Simulation summary

V9S8 (space group P1), neutral V vacancy (site 5 of 9), 34-atom cell
functional: r²SCAN
remark: doubtful: the average over energy may be far from the value at the Fermi level itself, and can even change the other way
DOS near EF (about ±0.4 eV): 0.627 states/eV per atom

CdLiRb2F6 (space group Fm-3m), sodium atom occupying a lithium lattice site (Na_Li), 1 out of 4
functional: GGA-PBEsol
DOS near EF (about ±0.4 eV): 0.575 states/eV per atom

NiCoTaSi3 (space group R3m), gold atom occupying a cobalt lattice site (Au_Co), 1 out of 4
functional: HISS
remark: doubtful: the average over energy may be far from the value at the Fermi level itself, and can even change the other way
DOS near EF (about ±0.4 eV): 0.170 states/eV per atom

Mo3WC2 (space group P2), neutral oxygen in an interstitial position (O_i), supercell size: 24 atoms
functional: HSE06
DOS near EF (about ±0.4 eV): 0.451 states/eV per atom